Computed values

formula & space group & case & theory & remark & result \\
\hline
W3MoS8 & P-6m2 & -4.5% biaxial strain in the (0001) plane, other dimensions held & vdW-DF-cx & - & energy difference ΔE with respect to the unstrained lattice 74.13 meV/atom; average in-plane normal stress (+ tensile, − compressive) -16.47 GPa \\
Ga2PAs & P3m1 & +2.4% biaxial strain in the (0001) plane & GGA-PBEsol & - & energy difference ΔE with respect to the unstrained lattice 12.73 meV/atom; average in-plane normal stress (+ tensile, − compressive) 3.971 GPa \\
HfPdSi & Pnma & +0.75% shear strain between [001] and [010] & GGA-PBE & - & energy difference ΔE with respect to the unstrained lattice 0.282 meV/atom; shear stress 0.743 GPa \\
tetragonal ordered HfGe$_{0.5}$Si$_{0.5}$Te & P$\bar{4}$m2, No. 115 & biaxially strained by +1% in the (001) plane & PET-MAD-S 1.6 (machine-learned potential) & doubtful: it relaxed to a cell whose proportions differ from the given one's by over 8% & energy difference ΔE with respect to the unstrained lattice 2.495 meV/atom; average in-plane normal stress (+ tensile, − compressive) 1.694 GPa \\
GaAlPAs & Pmm2 & -1.6% uniaxial strain along [010] & PET-OMAD-S (machine-learned potential) & - & energy difference ΔE with respect to the unstrained lattice 1.879 meV/atom; uniaxial tensile stress (negative in compression) -1.758 GPa \\
akimotoite (MgSiO$_{3}$) & R$\bar{3}$, No. 148 & (0001) in-plane biaxial strain of +3%, no out-of-plane cell relaxation & MACE-MPA-0 (machine-learned potential) & - & energy difference ΔE with respect to the unstrained lattice 26.35 meV/atom; average in-plane normal stress (+ tensile, − compressive) 14.65 GPa \\
orthorhombic Pd$_{2}$Au$_{2}$In$_{3}$Sn & Amm2, No. 38 & -1.2% strain applied along the [001] axis & GGA-PBEsol & doubtful & energy difference ΔE with respect to the unstrained lattice 0.735 meV/atom \\
tetragonal Ba$_{3}$ZrTi$_{2}$O$_{9}$ & P4mm, No. 99 & +1% strain applied along the [100] axis & MACE-MPA-0 (machine-learned potential) & - & energy difference ΔE with respect to the unstrained lattice 0.775 meV/atom; uniaxial tensile stress (negative in compression) 1.794 GPa \\
orthorhombic ordered Sn$_{0.5}$Si$_{0.5}$Ge$_{2}$Pb & Amm2, No. 38 & biaxially strained by +1.5% in the (010) plane & SevenNet-l3i5 (machine-learned potential) & - & energy difference ΔE with respect to the unstrained lattice 2.851 meV/atom; average in-plane normal stress (+ tensile, − compressive) 1.040 GPa \\
trigonal ordered Ga$_{0.5}$Al$_{0.5}$N & P3m1, No. 156 & biaxially strained by -1% in the (0001) plane & GGA-PBE & - & energy difference ΔE with respect to the unstrained lattice 3.144 meV/atom; average in-plane normal stress (+ tensile, − compressive) -4.432 GPa \\
tetragonal EuNi$_{2}$As$_{2}$ & I4/mmm, No. 139 & (001) in-plane biaxial strain of +1.6%, no out-of-plane cell relaxation & SevenNet-l3i5 (machine-learned potential) & - & energy difference ΔE with respect to the unstrained lattice 5.106 meV/atom; average in-plane normal stress (+ tensile, − compressive) 2.932 GPa \\
monoclinic FeCoNi & P2/m, No. 10 & -1.6% strain applied along the [001] axis & MACE-MPA-0 (machine-learned potential) & - & energy difference ΔE with respect to the unstrained lattice 2.656 meV/atom; uniaxial tensile stress (negative in compression) -4.707 GPa \\
GaAlNAs & P3m1 & +4.5% shear strain between [0001] and [1-100] & PET-OMAD-S (machine-learned potential) & - & energy difference ΔE with respect to the unstrained lattice 3.708 meV/atom; shear stress 1.635 GPa \\
cubic ordered Ga$_{0.75}$Al$_{0.25}$N & P$\bar{4}$3m, No. 215 & (001) in-plane biaxial strain of +1.6%, no out-of-plane cell relaxation & GFN1-xTB (tight binding) & - & energy difference ΔE with respect to the unstrained lattice 4.348 meV/atom; average in-plane normal stress (+ tensile, − compressive) 3.256 GPa \\
face-centered cubic Al & - & biaxially strained by -3.6% in the (110) plane & GGA-PBEsol & doubtful & energy difference ΔE with respect to the unstrained lattice 15.78 meV/atom \\
MgZn4O5 & R3m & +1% biaxial strain in the (0001) plane, other dimensions held & rigid-ion Morse (force field) & - & energy difference ΔE with respect to the unstrained lattice 2.388 meV/atom; average in-plane normal stress (+ tensile, − compressive) 3.178 GPa \\
Nb2CN & R-3m & +2% biaxial strain in the (10-10) plane, other dimensions held & PET-OMat-S (machine-learned potential) & - & energy difference ΔE with respect to the unstrained lattice 17.66 meV/atom; average in-plane normal stress (+ tensile, − compressive) 11.65 GPa \\
LiCaGaAs2 & P3m1 & -1.2% biaxial strain in the (0001) plane & GGA-PBEsol & - & energy difference ΔE with respect to the unstrained lattice 2.411 meV/atom; average in-plane normal stress (+ tensile, − compressive) -1.451 GPa \\
β-Si$_{3}$N$_{4}$ & - & -1% strain applied along the [0001] axis & GFN1-xTB (tight binding) & - & energy difference ΔE with respect to the unstrained lattice 1.164 meV/atom; uniaxial tensile stress (negative in compression) -3.303 GPa \\
NaSc₂AuO₄ & #12 & -1.6% [100] uniaxial strain & GGA-PBE & - & energy difference ΔE with respect to the unstrained lattice 1.982 meV/atom; uniaxial tensile stress (negative in compression) -2.474 GPa \\
Cs2HgS2 & Pbam & +2.4% biaxial strain in the (010) plane, other dimensions held & GGA-PBEsol & - & energy difference ΔE with respect to the unstrained lattice 4.024 meV/atom; average in-plane normal stress (+ tensile, − compressive) 0.742 GPa \\
CoFe & Pm-3m & +1% uniaxial strain along [111] & MACE-MPA-0 (machine-learned potential) & - & energy difference ΔE with respect to the unstrained lattice 1.265 meV/atom; uniaxial tensile stress (negative in compression) 3.452 GPa \\
Zr3TiO8 & I-42m & +1% biaxial strain in the (110) plane & rigid-ion Morse (force field) & - & energy difference ΔE with respect to the unstrained lattice 2.174 meV/atom; average in-plane normal stress (+ tensile, − compressive) 3.028 GPa \\
hexagonal ZrMoN$_{2}$ & P$\bar{6}$m2, No. 187 & biaxially strained by +2% in the (0001) plane & SevenNet-l3i5 (machine-learned potential) & - & energy difference ΔE with respect to the unstrained lattice 12.59 meV/atom; average in-plane normal stress (+ tensile, − compressive) 8.352 GPa \\
beta-quartz SiO$_{2}$ & - & (11$\bar{2}$0) in-plane biaxial strain of +1.6%, no out-of-plane cell relaxation & Tersoff (force field) & - & energy difference ΔE with respect to the unstrained lattice 5.804 meV/atom; average in-plane normal stress (+ tensile, − compressive) 3.964 GPa \\
ScIn3O6 & R3 & +2% uniaxial strain along [11-20], other dimensions held & MACE-MPA-0 (machine-learned potential) & - & energy difference ΔE with respect to the unstrained lattice 4.172 meV/atom; uniaxial tensile stress (negative in compression) 5.131 GPa \\
trigonal ordered ZnS$_{0.5}$Se$_{0.5}$ & P3m1, No. 156 & biaxially strained by +1.6% in the (0001) plane & PET-OMat-S (machine-learned potential) & - & energy difference ΔE with respect to the unstrained lattice 4.453 meV/atom; average in-plane normal stress (+ tensile, − compressive) 1.956 GPa \\
orthorhombic ordered Sn$_{0.5}$Ge$_{0.5}$O$_{2}$ & Cmmm, No. 65 & biaxially strained by -2% in the (001) plane & GGA-PBEsol & - & energy difference ΔE with respect to the unstrained lattice 9.906 meV/atom; average in-plane normal stress (+ tensile, − compressive) -7.186 GPa \\
sinoite (Si$_{2}$N$_{2}$O) & - & biaxially strained by +2% in the (100) plane & PBE+D3(BJ) & - & energy difference ΔE with respect to the unstrained lattice 7.596 meV/atom; average in-plane normal stress (+ tensile, − compressive) 5.155 GPa \\
Ba3Ti2SnO9 & Amm2 & +2.4% uniaxial strain along [001], other dimensions held & rigid-ion Morse (force field) & doubtful & energy difference ΔE with respect to the unstrained lattice 6.696 meV/atom; uniaxial tensile stress (negative in compression) 6.612 GPa \\
tetragonal Ba$_{2}$FeNbO$_{6}$ & P4/mmm, No. 123 & biaxially strained by +1.6% in the (110) plane & CHGNet 0.3.0 (machine-learned potential) & - & energy difference ΔE with respect to the unstrained lattice 4.375 meV/atom; average in-plane normal stress (+ tensile, − compressive) 3.172 GPa \\
cubic ordered Al$_{0.75}$In$_{0.25}$ & Pm$\bar{3}$m, No. 221 & (111) in-plane biaxial strain of +1.5%, no out-of-plane cell relaxation & MACE-MPA-0 (machine-learned potential) & - & energy difference ΔE with respect to the unstrained lattice 2.769 meV/atom; average in-plane normal stress (+ tensile, − compressive) 1.481 GPa \\